B20 RuSi, Si_Ru^×, 32-atom supercell | r²SCAN (remark: doubtful) | net spin moment of the cell 0.012 μB
Mg2 N4 Si1 Sn1 in I-4, N_i^×, 32-atom supercell | r²SCAN | net spin moment of the cell 1 μB | largest spin moment on one atom 0.417 μB